[r2SCAN] KMgBi (P4/nmm, no. 129), (100) surface, 7.3 Å thick layer: γ_surf = 0.45 J/m^2
[PBEsol] Ta₃CP₂ (R32, no. 155) (remark: doubtful): electronic density of states near the Fermi level (within about 0.4 eV) = 0.552 states/eV per atom
[LDA] SnSi9 (R3m), Sb substituting for Sn, 1 in 4 (remark: doubtful: it includes the strain energy of another functional's geometry): substitution energy E_sub = 0.32 eV
[optB88-vdW] TiGaAl (I4₁md, no. 109) (remark: doubtful: the average over energy may be far from the value at the Fermi level itself, and can even change the other way): electronic density of states near the Fermi level (within about 0.4 eV) = 0.432 states/eV per atom
[HSE06@PBE] NaBiF4 (R-3m): calculated maximum bandgap in the neighbourhood of the Fermi energy = 6.009 eV, calculated E_LUMO − E_HOMO = 6.009 eV
[optB88-vdW] Si, (110) surface, d_slab = 15.4 Å, hydrogen termination: ionization potential = 4.91 eV
[LDA] RuCoAl₂ (P4/mmm, no. 123), (110) surface, 6.2 Å thick layer: work function Φ = 5.08 eV
[LDA] Li₂CaSiO₄ (I4̄2m, no. 121), (100) surface, 12.6 Å thick layer (remark: doubtful: the cell may not be fully relaxed): calculated electronic band gap = 3.75 eV